Simulation summary

Q: What does DD-r²SCAN give for Pt substituting for Si (PtSi) in zincblende SiGe (chemically ordered alloy, total spin moment of 2 μ_B in the 0 charge state and 1 μ_B in the -1 charge state) (remark: the same atoms are lower as another defect; the spin is unsure; the carrier changes its orbital on the way; from an extrapolated curve; such barriers missed their lab check, and real ones can be far lower)?
A: The classical barrier for hole capture at charge state -1 (configuration-coordinate diagram) is 0.44 eV.

Q: What does PBE0-D3(BJ)//ωB97X-D3(BJ) give for gaseous IrF(NH2) (name: amidofluoroiridium) (remark: a ground state's spin is unsure)?
A: The E$_{el}$(quartet) − E$_{el}$(doublet) is 0.12 eV.

Q: What does DFT-PBEsol give for Cu_1 on monolayer MoSe$_{2}$ (remark: the same calculation in r2SCAN+rVV10 missed its lab check on barriers)?
A: The minimum activation energy for surface diffusion by hopping is 0.326 eV.

Task: estimate the DFT-r2SCAN result for an O atom (bonded to 1 Ga and 2 Zn; 3.82 Å from the defect) at interstitial H (charge +1; as a hydroxyl; nearest metals Ga at 2.3 Å, In at 2.7 Å, In at 2.8 Å, Ga at 2.8 Å and In at 3.0 Å) in amorphous InGaZnO$_{4}$ (remark: such values missed their lab check; a learned potential made the glass).
Answer: C_Q(¹⁷O) 4.78 MHz and EFG asymmetry parameter η 0.63

Task: estimate the RPBE result for a substitutional vanadium atom in Al [Fm$\bar{3}$m, cubic] (remark: it's magnetic in only some functionals).
Answer: local magnetic moment of the V defect atom, positive when parallel to the cell's total moment 0.00 μB

Q: What does DFT-HSE06 give for substitutional defect Sn_Ga in an unsupported GaSe sheet one monolayer thick?
A: The favored charge state with the Fermi energy at the gap centre is 1 e, the upper limit of the stable charge-state range is 1 e and the minimum stable charge state is -1 e.

Q: What does transition-state theory on optB88-vdW//r²SCAN+rVV10 give for the reaction [C6H17N2Si]* + RuCpEt(CO)2 → [C6H17N2Si]Ru(C5H5)Et(CO)* + CO (RuCpEt(CO)2 = dicarbonyl(cyclopentadienyl)(ethyl)ruthenium) at a full inhibitor layer of bis(dimethylamino)dimethylsilane (bound by SiMe2(NMe2)2 → SiC6H17N2* + ½ H2; 1.9 per nm²) on clean Ru(0001) surface (lateral cell area 1.57 nm², under 10 Pa of gas) (remark: not checked against measurements; an unconfirmed saddle; with estimated vibrations)?
A: The log k (base 10, k in s⁻¹) for the surface reaction from the adsorbed state at 250 °C is -10.4.

Task: estimate the rev-vdW-DF2//r²SCAN+rVV10 result for the reaction SiCl2(g) + H* → SiHCl2* (insertion in a surface bond) at a surface Si atom on H-covered Si(001)-2×1, strained by +1.5% in its plane (2.44 nm² cell) (remark: not checked against measurements).
Answer: pre-reaction adsorption energy, negative when bound -0.60 eV and reaction energy relative to the separated reactants -1.75 eV

Q: What does DFT-r2SCAN give for F in an interstitial position adjacent to B substituting for Ga (F$_{\mathrm{i}}$–B$_{\mathrm{Ga}}$) in GaN (charge -1, atom: B with 1 F at 1.37 Å and 3 N at 1.63 Å, part of the defect)?
A: The ground-state Bader charge of B is 2.26 e.

Q: What does r²SCAN+rVV10 give for SiMe3Cl adsorbed on α-quartz SiO2(0001) with 9.7 geminal silanols per nm² (coverage 0.70 per nm², intact)?
A: The slab deformation energy is 0.02 eV, the molecular deformation energy on adsorption is 0.01 eV, the interaction term of the adsorption energy, with adsorbate and surface in their deformed geometries is -0.43 eV and the nonlocal dispersion contribution to the adsorption energy is -0.26 eV.

Task: estimate the one-shot HSE06 on r²SCAN+rVV10 orbitals and geometries result for an isolated slab with 6 metal-atom layers built from bulk P42/nmc Hf$_{0.5}$Zr$_{0.5}$O$_{2}$ in the (001) orientation (indexing cell: 3.6 × 3.6 × 5.2 Å, cation order: alternating Hf/Zr planes, H$_{2}$O coverage: 3 per 26 Å² cell on each face) (remark: not checked against measurements).
Answer: total energy of the corresponding bulk phase relative to the bulk m-phase (P21/c) 125.5 meV per cation

Task: estimate the PBEsol on r²SCAN geometries result for an extra Cu atom in amorphous GeSe2 (charge +1, mean over cells) (remark: not checked against measurements; a learned potential made the glass; the guest binds to a flaw of the glass in some cells).
Answer: migration energy barrier to a distance of 10 Å, referenced to the lowest site 0.83 eV

Q: What does r²SCAN+rVV10 give for a freestanding anatase (I41/amd) TiO$_{2}$ (101) slab with 4 cation layers (-2% in-plane biaxial strain, unpassivated) (remark: not checked against measurements; the k-mesh can miss a band edge)?
A: The mean IE of the two faces is 7.70 eV, the mean electron affinity of the two faces is 4.84 eV and the calculated E$_{g}$ (counting any surface states) is 2.85 eV.

Q: What does r²SCAN+rVV10 give for layered hexagonal (held flat) Al0.83Sc0.17N with Y on 2.08% of the cation sites (stress-free, one quasi-random Al39Sc8YN48 cell)?
A: The unit-cell volume per cation site is 20.90 Å³ and the lattice parameter ratio c/a is 1.254.

Task: estimate the r²SCAN ΔSCF result for a hydroxyl's O at interstitial H (charge -1; with two electrons trapped on metals) in amorphous oxide of In and Ga in the atomic ratio 1:2 (remark: a learned potential made the glass; without the cell's charged background, about 0.2 eV higher per unit of positive charge; some sites may ionize in a larger cell; most sites include a lasting rearrangement of the glass; most sites are probably less stable than at charge +1).
Answer: O 1s XPS binding-energy shift from the element's mean in the defect-free film (8-site average) 0.77 eV, XPS binding-energy shift of O 1s from the oxygen average in the defect-free film (lowest value among 8 sites) 0.17 eV and maximum ΔE$_{B}$(O 1s) over 8 sites, referenced to the mean for O in the defect-free film 1.68 eV

Q: What does RPBE give for adsorbed Al cluster of size n = 4 on Pt(111) (non-reacted adsorption configuration) (remark: the same calculation in r2SCAN+rVV10 missed its lab check; a larger cell may hold a lower, longer shape; rests on an intact structure that is metastable against reacting with the surface)?
A: The energy of the heaped or upright form less the flat-lying form is 1.32 eV.